When trigonal In<sub>2</sub>AlF<sub>9</sub> (space group P-3m1, No. 164) is calculated with PBEsol, the D<sub>calc</sub> is 3.796 g/cm3, the average nearest-neighbor distance is 1.917 Å, the lattice constant a is 5.588 Å, the c-axis lattice parameter is 6.918 Å, the mean separation ⟨d⟩ between aluminum and its 6 closest neighbors is 1.815 Å and the mean separation ⟨d⟩ between indium and its 6 closest neighbors is 2.069 Å.

When Ca3Hg3As2P (space group P-6) is calculated with PBE, the D<sub>calc</sub> is 6.826 g/cm3, the average nearest-neighbor distance is 2.974 Å, the lattice constant a is 7.729 Å, the c-axis lattice parameter is 4.246 Å, the mean separation ⟨d⟩ between phosphorus and its 9 closest neighbors is 3.050 Å and the mean separation ⟨d⟩ between arsenic and its 9 closest neighbors is 3.049 Å.

We ran PBEsol on tetragonal Li<sub>3</sub>Si<sub>2</sub> (space group P4/mbm, No. 127) and found that its D<sub>calc</sub> is 1.674 g/cm3, its average nearest-neighbor distance is 2.514 Å, its lattice constant a is 7.304 Å, its c-axis lattice parameter is 2.863 Å and its mean separation ⟨d⟩ between lithium and its 4 closest neighbors is 2.699 Å.

When Li2AgNbS4 (space group P-42m) is calculated with PBEsol, the D<sub>calc</sub> is 2.676 g/cm3, the average nearest-neighbor distance is 2.367 Å, the lattice constant a is 6.053 Å, the c-axis lattice parameter is 5.807 Å, the mean separation ⟨d⟩ between lithium and its 4 closest neighbors is 2.492 Å and the mean separation ⟨d⟩ between silver and its 4 closest neighbors is 2.522 Å.